Li4SnS4 [P42/nmc] was studied in r²SCAN, where its net magnetization equals 0.0 μ_B/atom. Sr₃MnN₃H [P2₁/m, #11] was studied in r²SCAN, where its volume equals 16 Å3/atom. Within r²SCAN+U, MnCrIr₂O₅F₃ [P2₁/c, #14] is found to have a volumetric mass density of 7.87 g/cm³, an energy relative to competing phases of 31 meV/atom and a DOS at EF of 0.26 per eV per atom. NaFeGeF7 [Imma] (element: Na) was studied in r²SCAN, where its mean binding energy of sodium in the compound equals 3.62 eV/atom, its average voltage for full Na extraction equals 3.62 V, its volume expansion on Na insertion, relative to the empty host equals 17.1 %, its E_hull of the fully Na-depleted phase (that phase excluded from the hull) equals -3 meV/atom and its average deinsertion voltage Vav (100% of Na removed) equals 3.62 V.